{"formula": "In6S7(101) with an InSe(0001) [P6_3/mmc] overlayer", "xc": "r²SCAN+rVV10 with HSE06 band edges", "hole barrier from the film into the substrate [eV]": -0.869, "electron barrier from the substrate into the film [eV]": -0.452}
{"formula": "SnSe(010) [Cmcm] with a hexagonal CdS(10-10) overlayer", "xc": "r²SCAN+rVV10 with HSE06 band edges", "hole barrier from the film into the substrate [eV]": -1.64, "electron barrier from the substrate into the film [eV]": 0.0666}